DFT results

At the r2SCANh level, Ca16GaGe15O48 [P-1] shows a formation energy of -2.46 eV/atom.
According to r2SCAN, Ti3H2 [Immm] has a formation energy of -0.28 eV/atom.
According to r2SCAN+U, MgV2O5 [Pmmn] has a formation energy of -2.57 eV/atom.
According to r2SCAN, LaNbO3(TeO3) [P-1] has a formation energy of -2.65 eV/atom.
According to r2SCAN+rVV10, ordered Ba0.5Ca0.5Te2 [I422] has a formation energy of -1.29 eV/atom.
When TiSe (phase not stated) is measured, the formation enthalpy is -222 kJ/mol (298.15 K, provisional value, uncertainty 42 kJ/mol, phase homogeneity range uncertain, calorimetry). According to LDA, titanium monoselenide [P63/mmc] has a formation energy of -1.25 eV/atom.
According to r2SCAN, Zn3FeSn4P16O48 [P2] has a formation energy of -2.11 eV/atom.
At the r2SCAN+rVV10 level, NbSeCl3 [P2/c] shows a formation energy of -1.40 eV/atom.
According to r2SCAN+rVV10, CdIn2Te4 [R-3m] has a formation energy of -0.38 eV/atom.
According to r2SCAN, Ti3O4 [I4/mmm] has a formation energy of -3.02 eV/atom.
At the r2SCAN level, AuAlS2 [I-42d] shows a formation energy of -0.71 eV/atom.
According to r2SCAN+rVV10, SrGaSnH [P3m1] has a formation energy of -0.58 eV/atom.
At the r2SCANh level, AgCu2AsTe4 [I-42m] shows a formation energy of -0.09 eV/atom.
At the r2SCAN level, LaAl12 [I4/mmm] shows a formation energy of -0.13 eV/atom.
According to r2SCAN+rVV10, Hg3Cd8HfSe12 [P1] has a formation energy of -0.60 eV/atom.
According to r2SCANh, Ag16Be7Ge8VS32 [C2] has a formation energy of -0.56 eV/atom.